{"formula": "BC8 germanium", "case": "P = 8 GPa", "xc": "DFT-PBEsol", "theoretical band gap Eg [eV]": 0.00}
{"formula": "Ge6SSe3Te2", "sg": "C2/m", "case": "at 4.5 GPa", "xc": "DFT-PBEsol", "theoretical band gap Eg [eV]": 0.00}